At the HISS level, MnFePt4Ga2 intermetallic in P4/mmm shows a calculated energy band gap of 0.00 eV.

According to evGW@r²SCAN, CuNCO in P21/m has a calculated energy band gap of 5.54 eV.